First-principles data

B1 Cu1 Sc1 in Cmcm, orthorhombic / r²SCAN / unscreened Drude plasma frequency ħω_p 4.11 eV / minimum unscreened plasma energy over polarizations 1.93 eV / energy of the lowest-lying plasmon 16.50 eV / solar-weighted absorptance of an optically thick sample 52 % / visible light transmission (VLT) through a 10 nm film 26 % / spectral width of the indefinite-permittivity range 0.11 eV
Sr2Ca2In2N in I41/amd / r²SCAN / unscreened Drude plasma frequency ħω_p 2.31 eV / minimum unscreened plasma energy over polarizations 1.61 eV / energy of the lowest-lying plasmon 7.03 eV / solar-weighted absorptance of an optically thick sample 55 % / visible light transmission (VLT) through a 10 nm film 31 % / spectral width of the indefinite-permittivity range 0.06 eV
Ga2 In1 Sn1 in P4/mmm, tetragonal / r²SCAN / unscreened Drude plasma frequency ħω_p 10.64 eV / minimum unscreened plasma energy over polarizations 10.52 eV / energy of the lowest-lying plasmon 12.76 eV / −Re(ε)/Im(ε) at a wavelength of 633 nm 2.1 / solar-weighted absorptance of an optically thick sample 10 % / visible light transmission (VLT) through a 10 nm film 10 %
Ga1 Ir5 Ti4 in P4/mmm, tetragonal / r²SCAN / unscreened Drude plasma frequency ħω_p 5.18 eV / minimum unscreened plasma energy over polarizations 5.12 eV / energy of the lowest-lying plasmon 13.44 eV / solar-weighted absorptance of an optically thick sample 44 % / visible light transmission (VLT) through a 10 nm film 15 % / spectral width of the indefinite-permittivity range 0.00 eV
Ag1 Ba3 Ga4 in Pmmn, orthorhombic / r²SCAN / unscreened Drude plasma frequency ħω_p 2.22 eV / minimum unscreened plasma energy over polarizations 0.85 eV / energy of the lowest-lying plasmon 10.37 eV / solar-weighted absorptance of an optically thick sample 47 % / visible light transmission (VLT) through a 10 nm film 28 % / spectral width of the indefinite-permittivity range 0.00 eV
Ag4 Mg1 Sr1 Zn2 in R-3m, rhombohedral / r²SCAN / unscreened Drude plasma frequency ħω_p 6.61 eV / minimum unscreened plasma energy over polarizations 4.88 eV / energy of the lowest-lying plasmon 8.12 eV / −Re(ε)/Im(ε) at a wavelength of 633 nm 1.8 / solar-weighted absorptance of an optically thick sample 19 % / visible light transmission (VLT) through a 10 nm film 43 %
Fe2 Pt3 Rh1 in Cmmm, orthorhombic / r²SCAN / unscreened Drude plasma frequency ħω_p 5.06 eV / minimum unscreened plasma energy over polarizations 4.23 eV / −Re(ε)/Im(ε) at a wavelength of 633 nm 0.17 / solar-weighted absorptance of an optically thick sample 33 % / visible light transmission (VLT) through a 10 nm film 13 % / spectral width of the indefinite-permittivity range 0.00 eV
In1 N1 Sc1 Y2 in P4/mmm, tetragonal / r²SCAN / unscreened Drude plasma frequency ħω_p 3.01 eV / minimum unscreened plasma energy over polarizations 2.95 eV / energy of the lowest-lying plasmon 0.65 eV / interband transition threshold 0.86 eV / above-plasmon transparency window width 0.21 eV / solar-weighted absorptance of an optically thick sample 52 %
La1 Mg1 Sn1 in P63/mmc, hexagonal / r²SCAN / unscreened Drude plasma frequency ħω_p 2.97 eV / minimum unscreened plasma energy over polarizations 2.62 eV / energy of the lowest-lying plasmon 12.59 eV / solar-weighted absorptance of an optically thick sample 48 % / visible light transmission (VLT) through a 10 nm film 32 % / spectral width of the indefinite-permittivity range 0.00 eV
Ga3 Rh9 Si2 Y3 in P-62m, hexagonal / r²SCAN / unscreened Drude plasma frequency ħω_p 2.42 eV / minimum unscreened plasma energy over polarizations 2.06 eV / energy of the lowest-lying plasmon 13.35 eV / solar-weighted absorptance of an optically thick sample 44 % / visible light transmission (VLT) through a 10 nm film 24 % / spectral width of the indefinite-permittivity range 0.00 eV
LaCu2ZnGa in I-4m2 / r²SCAN / unscreened Drude plasma frequency ħω_p 4.83 eV / minimum unscreened plasma energy over polarizations 3.98 eV / energy of the lowest-lying plasmon 12.76 eV / −Re(ε)/Im(ε) at a wavelength of 633 nm 0.62 / solar-weighted absorptance of an optically thick sample 32 % / visible light transmission (VLT) through a 10 nm film 33 %
Ca2 Ir1 P2 Pd1 in Pmc21, orthorhombic / r²SCAN / unscreened Drude plasma frequency ħω_p 2.71 eV / minimum unscreened plasma energy over polarizations 1.98 eV / energy of the lowest-lying plasmon 16.41 eV / solar-weighted absorptance of an optically thick sample 57 % / visible light transmission (VLT) through a 10 nm film 37 % / spectral width of the indefinite-permittivity range 0.00 eV
Ir2 Mo1 in Pnma, orthorhombic / r²SCAN / unscreened Drude plasma frequency ħω_p 3.91 eV / minimum unscreened plasma energy over polarizations 3.54 eV / energy of the lowest-lying plasmon 12.81 eV / solar-weighted absorptance of an optically thick sample 36 % / visible light transmission (VLT) through a 10 nm film 9 % / spectral width of the indefinite-permittivity range 0.00 eV
La2 Pt4 Sc1 Si3 in P-4m2, tetragonal / r²SCAN / unscreened Drude plasma frequency ħω_p 3.46 eV / minimum unscreened plasma energy over polarizations 2.52 eV / energy of the lowest-lying plasmon 15.08 eV / solar-weighted absorptance of an optically thick sample 48 % / visible light transmission (VLT) through a 10 nm film 38 % / spectral width of the indefinite-permittivity range 0.00 eV
Co2 Sb2 Y1 in P4/nmm, tetragonal / r²SCAN / unscreened Drude plasma frequency ħω_p 4.04 eV / minimum unscreened plasma energy over polarizations 3.27 eV / energy of the lowest-lying plasmon 16.90 eV / solar-weighted absorptance of an optically thick sample 50 % / visible light transmission (VLT) through a 10 nm film 34 % / spectral width of the indefinite-permittivity range 0.00 eV
Ga1 N1 Sc2 V1 in P4/mmm, tetragonal / r²SCAN / unscreened Drude plasma frequency ħω_p 2.55 eV / minimum unscreened plasma energy over polarizations 2.42 eV / energy of the lowest-lying plasmon 14.80 eV / solar-weighted absorptance of an optically thick sample 51 % / visible light transmission (VLT) through a 10 nm film 20 % / spectral width of the indefinite-permittivity range 0.00 eV